Cu2GaSe3 in Imm2, #44
functional: r2SCAN
interband part of Im ε(ω) at a photon energy of 3 eV: 3.7
interband part of Im ε(ω) at a photon energy of 5 eV: 8.1

Sc3Zn2Si3 in Cmcm, #63
functional: r2SCAN
interband part of Im ε(ω) at a photon energy of 3 eV: 15
interband part of Im ε(ω) at a photon energy of 5 eV: 11

Zr4NiP in P4/mcc, #124
functional: r2SCAN
interband part of Im ε(ω) at a photon energy of 0.5 eV: 93
interband part of Im ε(ω) at a photon energy of 0.75 eV: 64
interband part of Im ε(ω) at a photon energy of 1 eV: 48
interband part of Im ε(ω) at a photon energy of 1.25 eV: 31
interband part of Im ε(ω) at a photon energy of 1.5 eV: 26
interband part of Im ε(ω) at a photon energy of 2 eV: 23

Ca2Pt2Ga3Sn in Cm
functional: r2SCAN
interband part of Im ε(ω) at a photon energy of 3 eV: 12
interband part of Im ε(ω) at a photon energy of 5 eV: 7.2

Sr2AuGa7 in P-4m2, #115
functional: r2SCAN
interband part of Im ε(ω) at a photon energy of 3 eV: 17
interband part of Im ε(ω) at a photon energy of 5 eV: 5.5

PdAuSb4 in P21/c, #14
functional: r2SCAN
interband part of Im ε(ω) at a photon energy of 3 eV: 19
interband part of Im ε(ω) at a photon energy of 5 eV: 5.5

SrYNi2As2 in P-3m1, #164
functional: r2SCAN
interband part of Im ε(ω) at a photon energy of 3 eV: 5.2
interband part of Im ε(ω) at a photon energy of 5 eV: 6.7

TiCo4Al3 in I4/mmm, #139
functional: r2SCAN
interband part of Im ε(ω) at a photon energy of 0.5 eV: 19
interband part of Im ε(ω) at a photon energy of 0.75 eV: 14
interband part of Im ε(ω) at a photon energy of 1 eV: 15
interband part of Im ε(ω) at a photon energy of 1.25 eV: 18
interband part of Im ε(ω) at a photon energy of 1.5 eV: 20
interband part of Im ε(ω) at a photon energy of 2 eV: 15

SrRhPdSnSb in P4/nmm, #129
functional: r2SCAN
interband part of Im ε(ω) at a photon energy of 3 eV: 5.8
interband part of Im ε(ω) at a photon energy of 5 eV: 6.6

HfTiMnIn in P4mm, #99
functional: r2SCAN
interband part of Im ε(ω) at a photon energy of 0.5 eV: 26
interband part of Im ε(ω) at a photon energy of 0.75 eV: 42
interband part of Im ε(ω) at a photon energy of 1 eV: 38
interband part of Im ε(ω) at a photon energy of 1.25 eV: 28
interband part of Im ε(ω) at a photon energy of 1.5 eV: 20
interband part of Im ε(ω) at a photon energy of 2 eV: 21

ScNi3Cu2 in P6/mmm, #191
functional: r2SCAN
interband part of Im ε(ω) at a photon energy of 3 eV: 14
interband part of Im ε(ω) at a photon energy of 5 eV: 6.6

MgRh2Ge2 in P21/m, #11
functional: r2SCAN
interband part of Im ε(ω) at a photon energy of 3 eV: 13
interband part of Im ε(ω) at a photon energy of 5 eV: 9.7

Mo2NiRh6 in C2/m
functional: r2SCAN
interband part of Im ε(ω) at a photon energy of 0.5 eV: 190
interband part of Im ε(ω) at a photon energy of 0.75 eV: 135
interband part of Im ε(ω) at a photon energy of 1 eV: 81
interband part of Im ε(ω) at a photon energy of 1.25 eV: 71
interband part of Im ε(ω) at a photon energy of 1.5 eV: 62
interband part of Im ε(ω) at a photon energy of 2 eV: 48

MnPd4Au4 in I4/mmm, #139
functional: r2SCAN
interband part of Im ε(ω) at a photon energy of 3 eV: 13
interband part of Im ε(ω) at a photon energy of 5 eV: 5.0

LaAg2Al2 in P4/nmm, #129
functional: r2SCAN
interband part of Im ε(ω) at a photon energy of 0.5 eV: 63
interband part of Im ε(ω) at a photon energy of 0.75 eV: 39
interband part of Im ε(ω) at a photon energy of 1 eV: 24
interband part of Im ε(ω) at a photon energy of 1.25 eV: 20
interband part of Im ε(ω) at a photon energy of 1.5 eV: 16
interband part of Im ε(ω) at a photon energy of 2 eV: 15

Au2In in Cmc21, #36
functional: r2SCAN
interband part of Im ε(ω) at a photon energy of 3 eV: 6.3
interband part of Im ε(ω) at a photon energy of 5 eV: 4.0